DFT results

At the DFT-r2SCAN level, monoclinic Ga1 Hf3 Si1 Ta1(22-1) in C2, No. 5 shows a surface energy γ of 2.38 J m⁻².